DFT results

ThY₃N₄ [Pm3̄m]; LDA; energy of formation: -2.05 eV/atom
rhombohedral AlBiO₃ [R3c], Hg dopant on an Al site (HgAl), 1 in 8; GGA-PBE; net spin moment of the cell: 1 μB; largest spin moment on one atom: 0.209 μB
ordered Sn₀.₂₅Si₀.₂₅Ge₀.₅ [P3m1], Ta dopant on a Sn site (TaSn), 1 in 9; GGA-PBE; lattice constant a: 4.120 Å; lattice constant c: 6.937 Å; mean distance from the doped site to its 4 nearest neighbours: 2.529 Å; change in volume per atom: -0.903 %
ordered Sn₀.₅Si₀.₅O₂ [Cmmm], (010)-oriented surface, 6.4 Å film; LDA; surface energy: 1.33 J/m2
ordered InAs₀.₇₅Sb₀.₂₅ [Amm2], Sn dopant on an As site (SnAs) (site 2 of 2), 8.33% Sn; GGA-PBEsol; calculated gap between filled and empty levels: 0.000 eV
FeAlP₂S₆, free-standing 2D crystal; MACE-MPA-0 (machine-learned potential) (remark: doubtful: the cell and its end members may not have kept one structure); energy of mixing from FePS3 and AlPS3 as such sheets: -16.04 meV/atom
BaTe₂O₆ [P2₁/m], K dopant on a Ba site (KBa), 1 in 4; r²SCAN; lattice constant a: 5.587 Å; lattice constant b: 7.332 Å; lattice constant c: 7.118 Å; mean distance from the doped site to its 10 nearest neighbours: 3.056 Å; change in volume per atom: 0.959 %
rutile GeO2 [P42/mnm], (110) surface, 6.3 Å film; GGA-PBEsol; electron affinity: 6.19 eV
GaInTe₅ [I4̄]; r²SCAN (remark: doubtful); mean electron mass: 0.20 m_e
ZrTe₂ [P3̄m1], free-standing 2D crystal, 1 layer; PBE+D3(BJ); mean distance to the nearest neighbour: 2.898 Å; height between the outermost atoms: 3.662 Å; lattice constant a: 3.890 Å
RuMo [Pm3̄m], (110)-oriented surface, 13.2 Å film; r²SCAN+D3(BJ)-ATM (remark: doubtful: the cells may differ in a second way, such as a distortion that only some of them made, so their differences needn't come from the stated change); surface energy: 1.86 J/m2
ordered InP₀.₅As₀.₅ [R3̄m]; GGA-PBE; calculated band gap: 0.00 eV
CrCdTe₂ [R3m]; MACE-MPA-0 (machine-learned potential) (remark: without LO-TO splitting); top optical phonon: 179 cm-1
ordered Hf₀.₅Zr₀.₅TeS₀.₂₅Se₀.₇₅, free-standing 2D crystal; GGA-PBEsol; mean distance to the nearest neighbour: 2.692 Å; height between the outermost atoms: 3.800 Å; lattice constant a: 3.750 Å; lattice constant b: 13.12 Å; mean distance from S to its 3 nearest neighbours: 2.533 Å; mean distance from Te to its 3 nearest neighbours: 2.873 Å
Ga₃PdLa [I4̄m2]; GGA-PBE; density of states within about 0.2 eV of the Fermi level: 0.401 states/eV per atom
NiIrGe₂ [Pmn2₁], (100)-oriented surface, 3.6 Å film; MACE-MPA-0 (machine-learned potential); surface energy: 1.03 J/m2
PdNi2 [Immm]; BLYP; density of states within about 0.2 eV of the Fermi level: 1.677 states/eV per atom; mean Fermi velocity: 2.323 10⁵ m/s; spin polarisation near the Fermi level: -83.24 %; largest spin moment on one atom: 0.738 μB
AlN, free-standing 2D crystal; SevenNet-0 (machine-learned potential); mean in-plane Young's modulus of the sheet: 109.8 N/m
NiCo₂Si₆ [P3̄m1], (112̄0)-oriented surface, 5.7 Å film; GGA-PBE; mean distance to the nearest neighbour: 2.309 Å; distance between the film's outermost nuclei: 3.890 Å; shortest distance between two atoms: 2.290 Å
ZrNbCN [R3m]; LAK; density of states within about 0.4 eV of the Fermi level: 0.312 states/eV per atom
perovskite NiKF₃ [Pm3̄m], neutral vacant K site (VK), 40-atom cell, from the pure elements; r²SCAN; defect formation energy: 5.38 eV
Sn₂WNbS₈ [Cm]; PBE+D3(BJ); lattice constant a: 12.25 Å; lattice constant b: 6.830 Å; lattice constant c: 6.243 Å; density: 5.218 g/cm³; mean distance to the nearest neighbour: 2.442 Å; β of the conventional cell: 110.1 °
ordered Ga₀.₅Al₀.₅P [R3m], (112̄0)-oriented surface, 5.8 Å film; GGA-PBE; mean distance to the nearest neighbour: 2.357 Å; distance between the film's outermost nuclei: 4.305 Å; shortest distance between two atoms: 2.338 Å
CoAl2 [P-3m1]; PET-OMat-S (machine-learned potential); volume: 13.6 Å³/atom